Computed values

Formula, Space group, Method, Result
Mn4O7F, C2, r2SCAN+U, nearest neighbours (Mn–O) 1.83 Å; nearest neighbours (Mn–F) 1.93 Å
tetragonal ZnAgCu₂Mg₂Sc₂, "P-4m2, No. 115", r²SCAN, permittivity at 633 nm (ε1) -5.4; permittivity at 633 nm (ε2) 7.6